First-principles data

According to r2SCAN+rVV10, ruthenium monosilicide (100) (P2₁3) with an iron (100) (Im-3m) overlayer, coincidence cell 2 (remark: this method failed a lab check: work of separation) has a work of separation of 3.45 J/m².
According to r2SCAN+rVV10, silicon carbide (110) (F-43m) with a strontium oxide (100) (Fm-3m) overlayer has a work of separation of 0.984 J/m², a shortest distance across of 1.64 Å and an interface dipole of -2.07 eV.
According to r2SCAN+rVV10, Fm-3m Au(111) on P4/mmm TaRu(110) has a work of separation of 3.44 J/m², a shortest distance across of 2.67 Å and a contact potential of 0.465 eV.
According to r2SCAN+rVV10, P63/mmc V2AlC(0001) on R-3 Zn2SiO4(21-31) (remark: this method failed a lab check: work of separation) has a work of separation of 2.62 J/m².